Calculated properties

C (Fd-3m), S on C's site, neutral, 1e20 defects/cm³ by HSE06 (partly with r2SCAN force constants) + T-matrix and Boltzmann transport (remark: the same calculation in r2SCAN missed its lab check; from a small supercell, whose images affect the defect strongly; the force constants are rough) => mean inverse phonon lifetime at 4 THz from defect-induced force-constant changes alone 1.9 ns⁻¹, mean inverse phonon lifetime at 6 THz from defect-induced force-constant changes alone 13 ns⁻¹, mean inverse phonon lifetime at 8 THz from defect-induced force-constant changes alone 77 ns⁻¹, mean inverse phonon lifetime at 12 THz from defect-induced force-constant changes alone 340 ns⁻¹, mean inverse phonon lifetime at 16 THz from defect-induced force-constant changes alone 160 ns⁻¹, mean inverse phonon lifetime at 24 THz from defect-induced force-constant changes alone 110 ns⁻¹
Ge-I, Si interstitial defect (Siᵢ), N_defect = 1E+20 cm-3, zero defect charge by HSE06 (partly with r2SCAN force constants) + T-matrix and Boltzmann transport (remark: the same calculation in r2SCAN missed its lab check; from a small supercell, whose images affect the defect strongly) => mean inverse phonon lifetime at 0.5 THz from defect-induced force-constant changes alone 0.062 ns⁻¹, mean inverse phonon lifetime at 1 THz from defect-induced force-constant changes alone 1.2 ns⁻¹, mean inverse phonon lifetime at 1.5 THz from defect-induced force-constant changes alone 15 ns⁻¹, mean inverse phonon lifetime at 2 THz from defect-induced force-constant changes alone 97 ns⁻¹, mean inverse phonon lifetime at 3 THz from defect-induced force-constant changes alone 82 ns⁻¹, mean inverse phonon lifetime at 4 THz from defect-induced force-constant changes alone 49 ns⁻¹
3C-SiC (F4̄3m, cubic), Be substituting for C (Be_C), charge q = 0, 2S = 2, n_def = 1×10²⁰ cm⁻³ by PBEsol (partly with r2SCAN force constants) + T-matrix and Boltzmann transport (remark: the same calculation in r2SCAN missed its lab check; leaves out scattering by the defect's spin or reorientation; from a small supercell, whose images affect the defect strongly) => mean inverse phonon lifetime at 2 THz from defect-induced force-constant changes alone 3.8 ns⁻¹, mean inverse phonon lifetime at 3 THz from defect-induced force-constant changes alone 68 ns⁻¹, mean inverse phonon lifetime at 4 THz from defect-induced force-constant changes alone 290 ns⁻¹, mean inverse phonon lifetime at 6 THz from defect-induced force-constant changes alone 210 ns⁻¹, mean inverse phonon lifetime at 8 THz from defect-induced force-constant changes alone 190 ns⁻¹, mean inverse phonon lifetime at 12 THz from defect-induced force-constant changes alone 140 ns⁻¹
rutile SnO₂, Ta substituting for Sn (Ta_Sn), charge +1, defect conc. 1E20 cm-3, w/o free-carrier scattering by r2SCAN + T-matrix and Boltzmann transport (remark: this method missed its lab check on dopants that give free carriers; the defect's scattering is probably a little low) => mean inverse phonon lifetime at 1.5 THz from defect-induced force-constant changes alone 0.27 ns⁻¹, mean inverse phonon lifetime at 2 THz from defect-induced force-constant changes alone 1.2 ns⁻¹, mean inverse phonon lifetime at 3 THz from defect-induced force-constant changes alone 45 ns⁻¹, mean inverse phonon lifetime at 4 THz from defect-induced force-constant changes alone 28 ns⁻¹, mean inverse phonon lifetime at 6 THz from defect-induced force-constant changes alone 19 ns⁻¹, mean inverse phonon lifetime at 8 THz from defect-induced force-constant changes alone 67 ns⁻¹
diamond cubic Si (Fd-3m), Nb on Si's site, charge -1, 2 unpaired electrons, no free-carrier scattering, 1e20 defects/cm³ by PBEsol (partly with r2SCAN force constants) + T-matrix and Boltzmann transport (remark: the same calculation in r2SCAN missed its lab check on dopants that give free carriers; leaves out scattering by the defect's spin or reorientation; from a small supercell, whose images affect the defect strongly) => mean inverse phonon lifetime at 1 THz from defect-induced force-constant changes alone 0.36 ns⁻¹, mean inverse phonon lifetime at 1.5 THz from defect-induced force-constant changes alone 2.1 ns⁻¹, mean inverse phonon lifetime at 2 THz from defect-induced force-constant changes alone 9.0 ns⁻¹, mean inverse phonon lifetime at 3 THz from defect-induced force-constant changes alone 240 ns⁻¹, mean inverse phonon lifetime at 4 THz from defect-induced force-constant changes alone 150 ns⁻¹, mean inverse phonon lifetime at 6 THz from defect-induced force-constant changes alone 110 ns⁻¹
zinc-blende GeSi (F-43m), Mn on Ge's site, ordered model, neutral, 3 unpaired electrons, 1e20 defects/cm³ by PBEsol (partly with r2SCAN force constants) + T-matrix and Boltzmann transport (remark: the same calculation in r2SCAN missed its lab check; leaves out scattering by the defect's spin or reorientation; rough, as its electronic state depends on the k-points; the real, disordered material conducts heat much less well) => mean inverse phonon lifetime at 0.5 THz from defect-induced force-constant changes alone 0.86 ns⁻¹, mean inverse phonon lifetime at 1 THz from defect-induced force-constant changes alone 50 ns⁻¹, mean inverse phonon lifetime at 1.5 THz from defect-induced force-constant changes alone 270 ns⁻¹, mean inverse phonon lifetime at 2 THz from defect-induced force-constant changes alone 77 ns⁻¹, mean inverse phonon lifetime at 3 THz from defect-induced force-constant changes alone 83 ns⁻¹, mean inverse phonon lifetime at 4 THz from defect-induced force-constant changes alone 78 ns⁻¹
α-Ga₂O₃ (R3̄c, rhombohedral), Fe substituting for Ga (Fe_Ga), charge q = 0, 2S = 5, n_def = 1×10²⁰ cm⁻³ by HSE06 (partly with r2SCAN force constants) + T-matrix and Boltzmann transport (remark: the same calculation in r2SCAN missed its lab check; leaves out scattering by the defect's spin or reorientation) => mean inverse phonon lifetime at 1.5 THz from defect-induced force-constant changes alone 0.032 ns⁻¹, mean inverse phonon lifetime at 2 THz from defect-induced force-constant changes alone 0.12 ns⁻¹, mean inverse phonon lifetime at 3 THz from defect-induced force-constant changes alone 0.78 ns⁻¹, mean inverse phonon lifetime at 4 THz from defect-induced force-constant changes alone 3.2 ns⁻¹, mean inverse phonon lifetime at 6 THz from defect-induced force-constant changes alone 2.1 ns⁻¹, mean inverse phonon lifetime at 8 THz from defect-induced force-constant changes alone 3.3 ns⁻¹
cubic InP (F4̄3m, cubic), Mn substituting for In (Mn_In), charge state -1, 5 unpaired electrons, free-carrier scattering neglected, defect concentration 1 × 10²⁰ cm⁻³ by PBEsol (partly with r2SCAN force constants) + T-matrix and Boltzmann transport (remark: the same calculation in r2SCAN missed its lab check on dopants that give free carriers; the defect's scattering is probably a little low; leaves out scattering by the defect's spin or reorientation; the change in the bonds probably reaches beyond the atoms calculated) => mean inverse phonon lifetime at 0.5 THz from defect-induced force-constant changes alone 0.024 ns⁻¹, mean inverse phonon lifetime at 1 THz from defect-induced force-constant changes alone 0.64 ns⁻¹, mean inverse phonon lifetime at 1.5 THz from defect-induced force-constant changes alone 6.3 ns⁻¹, mean inverse phonon lifetime at 2 THz from defect-induced force-constant changes alone 28 ns⁻¹, mean inverse phonon lifetime at 3 THz from defect-induced force-constant changes alone 3.5 ns⁻¹